Crystal, Space group, Case, Theory, Remark, Result
excess V atom in non-crystalline W₅₀Si₂₀N₃₀, -, "initially placed in the largest voids and relaxed, averaged over sites", DFT (r2SCAN), a learned potential made the glass, "QTAIM charge of V at the saddle point of the hop with the smallest migration barrier 1.05 e; QTAIM atomic volume of V at the saddle point of the hop with the smallest migration barrier 9.9 Å3; magnetic moment of V at the saddle point of the lowest-barrier hop 0.6 μB; NN distance of V (saddle point, lowest-barrier hop) 1.95 angstrom"
(101) face of alpha-cristobalite SiO₂ carrying 4.9 hydroxyls per square nanometre as single silanols, -, "V atom (in C3H8O2V; bonded to 2 O and H, and to O of the surface) of the adsorbed product of the step O-VO(OiPr)2* → O-VHO(OiPr)* + Me2C=O (earlier: VO(OiPr)3 binds at O-H and loses OiPr as iPrOH), adsorbed at a surface density of 0.61 × 10¹⁴ per cm²", r2SCAN on r2SCAN+rVV10 geometries, the product may have lower forms, ground-state Bader charge of V 2.04 e
RhAl, "Pm-3m, no. 221", "vacancy-mediated migration of vanadium, occupying the Rh lattice site, associated with a missing Rh atom", DFT (r2SCAN), -, "Q_Bader(V), lowest-energy state 0.37 e; magnetic moment of V in the lowest-energy state 2.21 μB; ΔV_rel (ground state) -1.5 Å3; shortest V–Al interatomic distance in the most stable configuration 2.61 angstrom; shortest V–Rh interatomic distance in the most stable configuration 2.96 angstrom"
Mo₂N, "I4₁/amd, no. 141", vanadium hopping between interstitial positions, DFT (r2SCAN), -, net Bader charge of the V atom in the transition state 0.73 e; m_V at the TS 0 μB; relaxation volume at the saddle point 16.2 Å3; nearest vanadium-nitrogen distance at the transition state 1.98 angstrom; nearest vanadium-molybdenum distance at the transition state 2.14 angstrom
NiAl, Pm-3m, V on Al's site, DFT (r2SCAN), -, Bader charge on V 1.08 e; V magnetic moment 0 μB; defect relaxation volume 1.0 Å3; d_min(V-Ni) 2.45 angstrom; d_min(V-Al) 2.87 angstrom
Ta₂C, "P-3m1, no. 164", vanadium atom occupying a Ta lattice site, DFT (r2SCAN), -, Bader charge on V 1.07 e; V magnetic moment 0 μB; defect relaxation volume -3.8 Å3; d_min(V-C) 2.10 angstrom
excess V atom in non-crystalline Ta₃₉Al₁₄N₄₇, -, "initially placed in the largest voids and relaxed, averaged over sites", DFT (r2SCAN), a learned potential made the glass, net Bader charge on V in the relaxed resting position 1.15 e; QTAIM atomic volume of V at the equilibrium position 10.6 Å3; magnetic moment of V at its equilibrium site 1.30 μB; nearest-neighbor distance of V in the relaxed structure 1.97 angstrom
Ti₂CN, "I4₁/amd, no. 141", "vanadium interstitial defect, ordered alloy", DFT (r2SCAN), -, Bader charge on V 1.12 e; V magnetic moment 0 μB; defect relaxation volume 19.6 Å3; d_min(V-N) 1.82 angstrom; d_min(V-C) 1.86 angstrom; d_min(V-Ti) 1.96 angstrom